Task: estimate the r2SCAN result for an Ar_i^0 center in GaIr2Sr2Si (P4mm) (24-atom cell).
Answer: maximum change in position of a host atom 0.224 Å

Task: estimate the r2SCAN result for a V_O^0 center (site 4 of 4) in Mn2MgP2O8F2 (P-1) (30-atom cell).
Answer: maximum change in position of a host atom 0.247 Å

Task: estimate the r2SCAN result for a neutral As interstitial in Ga3Al2N2As3 (Cm) (40-atom cell).
Answer: maximum change in position of a host atom 1.092 Å

Task: estimate the r2SCAN result for a H_i^0 center in GaLaSe2 (Pmn21) (32-atom cell).
Answer: maximum change in position of a host atom 0.932 Å

Task: estimate the r2SCAN result for a Cu_i^0 center in Si15C (Cmm2) (32-atom cell).
Answer: maximum change in position of a host atom 0.078 Å

Q: What does r2SCAN give for a H_i^0 center in GaNi14V (P4/mmm) (32-atom cell) (remark: doubtful)?
A: The maximum change in position of a host atom is 0.037 Å.

Task: estimate the r2SCAN result for a S_i^0 center in AlCrLa3S7 (P63) (24-atom cell) (remark: doubtful: the result may have an error that comes from the set-up or the analysis).
Answer: maximum change in position of a host atom 1.650 Å

Q: What does r2SCAN give for a Sc_i^0 center in Sc6Sb2P (P-62m) (27-atom cell)?
A: The maximum change in position of a host atom is 0.713 Å.

Task: estimate the r2SCAN result for an O_i^0 center in AlSc5N6 (P-3m1) (48-atom cell).
Answer: maximum change in position of a host atom 0.412 Å

Q: What does r2SCAN give for a neutral Ba interstitial in BaPbSn2O6 (Pmm2) (40-atom cell)?
A: The maximum change in position of a host atom is 0.972 Å.

Task: estimate the HSE06 result for a F_i^0 center in hexagonal MnLiBO3 (36-atom cell) (remark: not the ground state).
Answer: maximum change in position of a host atom 0.708 Å

Task: estimate the r2SCAN result for a neutral Te interstitial in AgAl2Te4 (P-42m) (28-atom cell).
Answer: maximum change in position of a host atom 3.882 Å

Task: estimate the r²SCAN+D3(BJ) result for a Li_i^0 center in PtNbHfS6 (P3m1) (36-atom cell).
Answer: maximum change in position of a host atom 0.169 Å

Q: What does r2SCAN give for a V_N^0 center (site 3 of 8) in Al3InN4 (Pm) (32-atom cell)?
A: The maximum change in position of a host atom is 0.337 Å.

Q: What does PBEsol give for a neutral S interstitial in KCu4S3 (P4/mmm) (32-atom cell)?
A: The maximum change in position of a host atom is 0.980 Å.

Q: What does r2SCAN give for a Se_i^0 center in Ca8N4Se (I-4m2) (26-atom cell)?
A: The maximum change in position of a host atom is 2.446 Å.

Task: estimate the r2SCAN result for a neutral Cs interstitial in CsKIn2Pb2 (P4mm) (24-atom cell).
Answer: maximum change in position of a host atom 3.148 Å

Task: estimate the r2SCAN result for a H_i^0 center in Sn2Si3 (Cm) (30-atom cell).
Answer: maximum change in position of a host atom 0.661 Å

Task: estimate the r2SCAN result for an In_i^0 center in In7Ni3 (Im-3m) (40-atom cell).
Answer: maximum change in position of a host atom 2.683 Å

Task: estimate the r2SCAN result for a N_i^0 center in GaInSc4N2 (P-6m2) (32-atom cell).
Answer: maximum change in position of a host atom 0.351 Å

Q: What does r2SCAN give for a neutral He interstitial in GeO2 (I-42d) (24-atom cell)?
A: The maximum change in position of a host atom is 0.046 Å.

Task: estimate the r2SCAN result for a neutral N interstitial in Ti7TaC4 (R3m) (24-atom cell).
Answer: maximum change in position of a host atom 0.077 Å

Q: What does r²SCAN+D3(BJ) give for a Li_i^0 center in Zr3HfS6Se2 (P1) (24-atom cell)?
A: The maximum change in position of a host atom is 0.203 Å.

Q: What does r2SCAN give for a H_i^0 center in InLaF6 (Fm-3m) (32-atom cell)?
A: The maximum change in position of a host atom is 0.004 Å.